Calculated properties

Calculations on an O vacancy with added H near the interface of amorphous Al2O3 on amorphous InGaZnO4 (2.5 Å into the amorphous InGaZnO4 from interface 2) with r2SCAN (remark: one site in one model; a nearby site is lower; a lower state of another sort isn't counted; a lower structure may be missing; the passivant doesn't stay bonded at the defect; includes a wider rearrangement of the stack; its depth differs with its charge; not checked against measurements) yield a binding energy (positive if bound) relative to interstitial H 4.7 Å into the amorphous InGaZnO4, Fermi level at the VBM of amorphous InGaZnO4 of 0.53 eV.